First-principles data

Formula, Space group, System, Theory, Result
Cu2GaF6, Pnnm, -, DFT (r2SCAN), first moment of the normalized copper partial phonon density of states 155 1/cm; first moment of the normalized gallium partial phonon density of states 247 1/cm; first moment of the normalized fluorine partial phonon density of states 283 1/cm
Li2SnTeO6, Pnn2, p-type conduction, HSE06 + spin-orbit coupling, Seebeck coefficient at 900 K and a carrier concentration of 1e+18 cm⁻³ 790 uV/K; Seebeck coefficient at 900 K and a carrier concentration of 1e+19 cm⁻³ 591 uV/K; Seebeck coefficient at 900 K and a carrier concentration of 1e+20 cm⁻³ 393 uV/K; Seebeck coefficient at 900 K and a carrier concentration of 1e+21 cm⁻³ 200 uV/K
AgZnAsO4, I-4, -, r2SCAN + spin-orbit coupling, ratio of electrical conductivity to relaxation time at 900 K without doping 0.0019 ×10¹⁸ per Ω m s
Bi2Si3O9, P6_3/m, -, DFT (r2SCAN), Fröhlich α (electrons) 3.08; polaronic binding energy of a conduction electron 192 meV; electron polaron effective mass 1.9 mₑ; Frohlich coupling strength for holes 4.40; E_bind of the hole polaron 282 meV; hole-polaron mass m_pol 6.1 mₑ